DFT results

Calculations on Co4MnGe6(001) (#121) (4.3 Å film) with r2SCAN meta-GGA (remark: doubtful: it includes the strain energy of another functional's geometry) yield a surface energy of 1.58 J/m².
Calculations on MoHfGe(100) (#62) (10.4 Å film) with HSE06 hybrid DFT (remark: doubtful: it includes the strain energy of another functional's geometry) yield a surface energy of 2.97 J/m².
Calculations on Rh5V(010) (#65) (22.5 Å film) with r2SCAN meta-GGA yield a surface energy of 2.33 J/m².
Calculations on W5Ta(110) (#12) (12.0 Å film) with optPBE-vdW (remark: doubtful: it includes the strain energy of another functional's geometry) yield a surface energy of 3.77 J/m².
With DFT (PBEsol), we obtain for IrRuMnNb(110) (#216) (4.4 Å film) a surface energy of 2.41 J/m².
Calculations on ZnBeTe2(11-20) (#156) (4.1 Å film) with MACE-MPA-0 (machine-learned potential) yield a surface energy of 0.18 J/m².
Calculations on Co2ZrAs2(100) (#129) (5.9 Å film) with MACE-MPA-0 (machine-learned potential) yield a surface energy of 1.06 J/m².
Calculations on the (100) surface of SrCaTe4 (P4/nbm) (3.4 Å film) with HSE06 hybrid DFT yield a surface energy of 0.46 J/m².
Calculations on the (10-11) surface of A-type Y2O3 (P-3m1) (5.5 Å film) with SevenNet-l3i5 (machine-learned potential) yield a surface energy of 1.32 J/m². Measurements on Y2O3 (cubic, Ia-3) find a mean surface energy of 1.66 J/m² (surface enthalpy).
With HSE06 hybrid DFT, we obtain for the (10-10) surface of TiNb2C (P63/mmc) (8.0 Å film) (remark: doubtful: it includes the strain energy of another functional's geometry) a surface energy of 2.75 J/m².
Calculations on Mo5NbTa2(100) (#139) (4.5 Å film) with HSE06 hybrid DFT (remark: doubtful: it includes the strain energy of another functional's geometry) yield a surface energy of 3.08 J/m².
With HSE06 hybrid DFT, we obtain for InZn2La(001) (#51) (23.0 Å film) (remark: doubtful: it includes the strain energy of another functional's geometry) a surface energy of 0.64 J/m².
With r2SCAN meta-GGA, we obtain for the (100) surface of Cd2Hg2ZnSe5 (I-4m2) (6.4 Å film) a surface energy of 0.33 J/m².
With r2SCAN meta-GGA, we obtain for In5YLa4(110) (#123) (5.4 Å film) a surface energy of 0.82 J/m².
Calculations on Zn4AuHf(11-20) (#191) (8.6 Å film) with r2SCAN+D3(BJ)+SOC (remark: doubtful: it includes the strain energy of another functional's geometry) yield a surface energy of 1.69 J/m².
Calculations on TaRb2F2Br4(110) (#12) (5.9 Å film) with HSE03+SOC (remark: doubtful: it includes the strain energy of another functional's geometry) yield a surface energy of 0.04 J/m².
With r2SCAN meta-GGA, we obtain for the (010) surface of Rb2HOBr (P21/m) (4.4 Å film) a surface energy of 0.23 J/m².
Calculations on MoZnF6(11-20) (#148) (5.2 Å film) with DFT (PBEsol) yield a surface energy of 0.46 J/m².
Calculations on WZn2O4(001) (#15) (4.3 Å film) with WC (remark: doubtful: it includes the strain energy of another functional's geometry) yield a surface energy of 0.95 J/m².
Calculations on PdTi(110) (#123) (21.7 Å film) with rev-vdW-DF2 (remark: doubtful: it includes the strain energy of another functional's geometry) yield a surface energy of 2.12 J/m².
Calculations on TiWNb2O8(010) (#65) (6.9 Å film) with DFT (PBEsol) yield a surface energy of 1.01 J/m².
With r2SCAN meta-GGA, we obtain for AuMgCa2(110) (#123) (7.6 Å film) a surface energy of 0.65 J/m².
With SevenNet-l3i5 (machine-learned potential), we obtain for VTi2O4(100) (#43) (11.8 Å film) a surface energy of 1.11 J/m².
Calculations on the (100) surface of Hf2IrSi2 (P4/mbm) (9.3 Å film) with r2SCAN meta-GGA yield a surface energy of 2.16 J/m².
Calculations on MoVTi2C4(11-20) (#160) (7.5 Å film) with DFT (PBEsol) yield a surface energy of 3.38 J/m².
With DFT (PBEsol), we obtain for NbTl2CsTe4(100) (#121) (12.3 Å film) a surface energy of 0.17 J/m².
Calculations on VAgSrTe3(100) (#11) (7.6 Å film) with HSE06 hybrid DFT (remark: doubtful: it includes the strain energy of another functional's geometry) yield a surface energy of 0.41 J/m².
With HSE06 hybrid DFT, we obtain for BiCaLi(100) (#62) (15.4 Å film) a surface energy of 0.86 J/m².
With HISS, we obtain for Al5Rh4Nb(110) (#123) (4.2 Å film) (remark: doubtful: it includes the strain energy of another functional's geometry) a surface energy of 2.18 J/m².
Calculations on Cu5Pd6V(010) (#65) (5.8 Å film) with HSE06 hybrid DFT (remark: doubtful: it includes the strain energy of another functional's geometry) yield a surface energy of 1.38 J/m².
With DFT-LDA, we obtain for VS(11-20) (#187) (7.8 Å film) (remark: doubtful: it includes the strain energy of another functional's geometry) a surface energy of 1.91 J/m².
With r2SCAN+SOC, we obtain for Ga2AgLa8(100) (#12) (18.1 Å film) (remark: doubtful: it includes the strain energy of another functional's geometry) a surface energy of 0.91 J/m².